DFT results

Mn2Co3 (#166) by r2SCAN meta-GGA → density 7.963 g/cm³, mean distance to the nearest neighbour 2.428 Å, lattice constant a 4.064 Å, lattice constant c 12.54 Å, mean distance from the Mn site to its 8 nearest neighbours 2.533 Å